{"compound": "Sc₂MgRh₄Al", "space_group": "P4/mmm", "method": "r2SCAN meta-GGA", "R at λ = 450 nm [%]": 41, "R at λ = 550 nm [%]": 43, "R at λ = 633 nm [%]": 61, "R at λ = 650 nm [%]": 62}